Task: estimate the HSE06 hybrid DFT result for a Ta_Hf center in HfMoGa₆ (P4/mmm) (1 in 4).
Answer: N(E) within ~0.4 eV of E_F 0.267 states/eV per atom

Task: estimate the PET-OMat-S (machine-learned potential) result for RuCo₃Cu (R3m).
Answer: atomic volume 12 A^3/atom

Task: estimate the r2SCAN+D3(BJ) result for a Ge_N center (4-fold site) in N₂H₃I₃ (P2₁/m) (1 in 8).
Answer: lattice parameter a 6.569 angstrom, lattice parameter b 7.858 angstrom, unit-cell parameter c 7.221 angstrom, doped-site bond distance d_avg, averaged over the 4 nearest neighbours 2.544 angstrom and ΔV/V (per-atom volumes) 12.55 %

Task: estimate the DFT-LDA result for a Cr_Pd center in B2 PdIn (1 in 16).
Answer: N(E) within ~0.4 eV of E_F 0.406 states/eV per atom, spin polarisation near the Fermi level -7.31 % and largest local spin magnetic moment μ_spin 3.248 Bohr magnetons

Q: What does r2SCAN meta-GGA give for a Bi_Te center (next to 1 Cd and 3 Mg) in Mg₃Cd₃S₄Te₂ (P3m1) (1 in 8) (remark: doubtful: the moment doesn't fit the electron count, so bands are partly filled on this k-mesh)?
A: The calculated E_gap (HOMO-LUMO) is 0.000 eV.

Task: estimate the DFT (PBEsol) result for MnFe₂Ni (R3̄m) (remark: doubtful).
Answer: magnetization M 0.6 μ_B/atom

Task: estimate the GAM result for Rh substituting for Ni in Ni2GeO4 (Fd-3m) (1 in 8) (remark: doubtful: the moment doesn't fit the electron count, so bands are partly filled on this k-mesh).
Answer: calculated widest gap in the density of states around E_F 0.483 eV and calculated E_gap (HOMO-LUMO) 0.000 eV

Q: What does SCAN give for the (112̄0) surface of InGaAlAs₃ (P3m1) (10.3 Å film)?
A: The ionization energy is 5.2 eV.

Task: estimate the r2SCAN meta-GGA result for Ti₃TaNb (C2/m).
Answer: lattice parameter a 16.76 angstrom, lattice parameter b 3.346 angstrom, unit-cell parameter c 6.466 angstrom, density 7.894 g/cc, mean nearest-neighbour (NN) spacing 2.789 angstrom and conventional-cell β 104.4 °

Task: estimate the r2SCAN+D3(BJ) result for a Cl_I center (site 2 of 5) in CdI₂ (P3̄m1) (1 in 30).
Answer: energy of substitution -0.6 eV

Q: What does r2SCAN meta-GGA give for ordered In₀.₂₅Ga₀.₂₅Al₀.₅P₀.₅As₀.₅ (Cm)?
A: The density is 4.090 g/cc, the mean nearest-neighbour (NN) spacing is 2.431 angstrom, the lattice parameter a is 14.88 angstrom, the lattice parameter b is 3.999 angstrom, the unit-cell parameter c is 6.933 angstrom and the conventional-cell β is 117.6 °.

Task: estimate the r2SCAN+D3(BJ)-ATM+SOC result for the (001) surface of Sc₅Sb₄S (I4/mmm) (14.2 Å film).
Answer: electron work function 4.0 eV